DFT results

r²SCAN run on amorphous form of InGaZnO4, O atom (bonded to 1 In, 1 Ga and 2 Zn; to 1 In, 1 Ga and 1 Zn without the defect; 3.44 Å from the defect) at an O vacancy (charge 0; the missing O was bonded to 3 In and 1 Zn; nearest metals Zn at 1.6 Å, In at 2.0 Å, In at 2.3 Å, In at 2.5 Å and Zn at 3.0 Å) (remark: not checked against measurements; a learned potential made the glass; with the core hole its sign may differ) finished: initial-state chemical shift of the O 1s binding energy from its mean in the defect-free film = -0.11 eV, initial-state O 1s core-level shift (CLS) from the same atom's binding energy in the pristine structure = -0.07 eV